Calculated properties

Q: What does r2SCAN-D4//ωB97X-D3(BJ) give for the gas-phase ion-pair formation e⁻ + Si(NMe2)3(OEt) → Si(NMe2)2(OEt)⁺ + NMe2⁻ + e⁻ (remark: not checked against measurements)?
A: The thermochemical threshold energy at 0 K is 8.82 eV.

Task: estimate the DFT-r2SCAN result for an O atom (bonded to 1 In and 2 Ga; 3.32 Å from the defect) at an O vacancy (charge 0; the missing O was bonded to 3 In and 1 Ga; nearest metals In at 2.0 Å, Ga at 2.0 Å, In at 2.2 Å, In at 2.5 Å and Zn at 3.5 Å) in reduced-density amorphous InGaZnO4 (ρ = 4.75 g cm⁻³) (remark: such values missed their lab check; a learned potential made the glass).
Answer: quadrupole coupling C_Q of ¹⁷O 4.21 MHz and field-gradient asymmetry η 0.44

Q: What does r2SCAN+rVV10//rev-vdW-DF2 give for SiF2* → SiF* + F* on Si-terminated C54-TiSi2(111) (17.6 preadsorbed Si/nm²) (1.36 nm² cell) (remark: the same calculation in rev-vdW-DF2 missed its lab check on clean surfaces' barriers; the surface itself rearranges; the layer rearranges into a lower form than its reference; the layer has a lower arrangement that the search missed; the barrier may be far too high, as the path may not begin at the reactant's lowest pose; the search may have missed a lower arrangement of the layer)?
A: The activation barrier from the adsorbed reactant is 1.55 eV and the reverse activation barrier from the separately adsorbed products is 1.33 eV.

Task: estimate the transition-state theory on optB88-vdW//r2SCAN+rVV10 result for a full inhibitor layer of 1,3-diisopropylimidazol-2-ylidene (bound by IiPr → IiPr*) on clean Cu(111) (1.48 nm² cell, 1.3 molecules per nm²) (remark: r2SCAN+rVV10 missed its lab check on layers' densities and losses).
Answer: log10 of the rate constant of molecular desorption in s⁻¹ (150 °C) -6.0, log10 of the rate constant of molecular desorption in s⁻¹ (250 °C) -1.4, log10 of the rate constant of molecular desorption in s⁻¹ (350 °C) 1.7 and log10 of the rate constant of molecular desorption in s⁻¹ (450 °C) 3.9

Task: estimate the PBE0-D3(BJ)//ωB97X-D3(BJ) result for the gas-phase dissociative electron attachment e⁻ + SiF2(NH2)2 → SiF(NH2)2 + F⁻ (remark: not checked against measurements).
Answer: thermochemical threshold energy at 0 K 3.58 eV

Task: estimate the r2SCAN+rVV10+SOC result for S_O defect in a free-standing SnO monolayer (remark: the same atoms are lower as another defect; such values missed their lab check).
Answer: transition level above valence band (+2/+1) -0.76 eV, transition level below conduction band (+2/+1) 4.17 eV and transition level relative to the vacuum level (+2/+1) -6.62 eV

Task: estimate the HSE06 on r2SCAN geometries result for diamond-cubic Si (Fd-3m) with 3.12% of its atoms replaced by C (1.5×10²¹ cm⁻³) (periodic array of neutral dopants, at the undoped r2SCAN lattice, no spin-orbit coupling) (remark: not checked against measurements).
Answer: shift of the valence band edge on doping (aligned at the host's cores) 0.004 eV, spectral weight kept by the valence band edge 93 %, share of the valence band edge on C 2.7 %, shift of the conduction band edge on doping (aligned at the host's cores) 0.022 eV, spectral weight kept by the conduction band edge 95 % and share of the conduction band edge on C 2.7 %

Q: What does PBE0-D3(BJ)/SMD//B3LYP-D4 give for the aqueous cleavage of the Si-O bond of Si-OH at a corner of the cage Si4O6, whose other corners bear H (a cluster model of SiO2) by F⁻ (3 further explicit waters, etchant at 1 mol/L, associative path) (remark: this method missed its lab check)?
A: The Gibbs energy of the third intermediate relative to the separated reactants (adduct, 25 °C) is 20.5 kJ/mol and the Gibbs energy of the fourth transition state relative to the separated reactants (Si-O breaks, 25 °C) is 27.0 kJ/mol.

Task: estimate the LC-ωPBE-D3(BJ)/SMD//B3LYP-D4 result for F⁻ attack on the germanium model cluster GeH(GeH3)2-GeH3 with Ge–Ge bond rupture in aqueous solution (3 further explicit waters, etchant at 1 mol/L, direct path with no adduct) (remark: this method missed its lab check; the change with temperature is unreliable; ωB97M-V's barriers for Ge and SiGe are far above those from measured etch rates).
Answer: log10 of the Eyring rate per bond in s⁻¹ (80 °C, 1 mol/L of etchant) -14.3

Task: estimate the RPBE//rev-vdW-DF2 result for the reaction Sc(Cp)* → Sc(cyclo[CCHCHCHCH])* + H* on Al/Sc-terminated Al3Sc(111) precovered with 13.8 Al per nm² (1.16 nm² cell) (remark: this method puts whole depositions too far uphill; the surface itself rearranges).
Answer: reaction energy (each species adsorbed separately) 0.66 eV

Q: What does optB88-vdW//rev-vdW-DF2 give for SiBrI3 adsorbed on the (110) facet of Mo3Si with Si as the terminating layer (remark: the same calculation in rev-vdW-DF2 missed its lab check on binding energies)?
A: The harmonic free energy of adsorption at 10 Pa (200 °C) is -1.11 eV, the harmonic free energy of adsorption at 10 Pa (300 °C) is -0.83 eV and the harmonic free energy of adsorption at 10 Pa (400 °C) is -0.56 eV.

Task: estimate the HSE06-D3(BJ)//r2SCAN+rVV10 result for the etch step (*Ge)2(*SiH)GeH + HF(g) → (*Ge)2(*SiH)GeF + H2(g) (HF replacing H) on Si0.5Ge0.5(100) (2×1) reconstruction with one H on each atom of the dimers (1.22 nm² cell) (remark: r2SCAN+rVV10 missed its lab check on barriers; a lower path may exist; one random arrangement of the alloy).
Answer: activation barrier (from the adsorbed state) 1.61 eV, transition-state energy (relative to the separated reactants) 1.42 eV, reverse barrier (from the adsorbed products) 1.71 eV and overall barrier (largest rise from any state to a later one, desorption included) 1.61 eV

Q: What does DFT-HSE06 give for Hf at the Si position paired with a H interstitial (Hf_Si–H_i) in α-quartz O2Si [P3221, No. 154] (net spin 1 μB at charge 0 and 0 μB at charge -1, in a metastable form at charge 0) (remark: one charge is never the lowest (negative U); one vibration describes it poorly; such barriers missed their lab check, and real ones can be far lower)?
A: The classical capture barrier from the configuration-coordinate curves (electron capture at charge 0) is 0.15 eV, the Marcus capture barrier (electron capture at charge 0) is 0.15 eV, the classical capture barrier from the configuration-coordinate curves (hole capture at charge -1) is 1.35 eV and the Marcus capture barrier (hole capture at charge -1) is 0.17 eV.

Task: estimate the harmonic transition-state theory on optB88-vdW//rev-vdW-DF2 result for the reaction Rh(acac)(cod)* → Rh(CH3C(O)CHC(CH2)O)(cod)* + H* on Rh(111) precovered with 5.1 H per nm² (1.57 nm² cell, acac: acetylacetonate, cod: 1,5-cyclooctadiene) (remark: the same calculation in rev-vdW-DF2 missed its lab check on clean surfaces' barriers; may be too fast, as any rise to the separated fragments isn't counted).
Answer: log10 of the forward rate constant in s⁻¹ (200 °C) 8.3, log10 of the forward rate constant in s⁻¹ (300 °C) 9.1 and log10 of the forward rate constant in s⁻¹ (400 °C) 9.7

Task: estimate the ωB97X-D3(BJ) result for gaseous InMe(CF3)⁻ (singlet, anion of: methyl(trifluoromethyl)indium).
Answer: zero-point energy 1.244 eV

Task: estimate the rev-vdW-DF2 on r2SCAN+rVV10 geometries result for individual Li atom on a free-standing 1H-MoS2 membrane with a hole of one Mo atom and the six S atoms bonded to it (remark: the same calculation in r2SCAN+rVV10 missed its lab check; the empty opening is metastable).
Answer: binding energy (at its deepest site, against the free atom, positive if bound) 3.30 eV, energy relative to the free atom (at the transition state for passing through) -3.24 eV, energy relative to an adatom on the pristine sheet (at its deepest site) -1.58 eV and energy relative to an adatom on the pristine sheet (at the transition state for passing through) -1.51 eV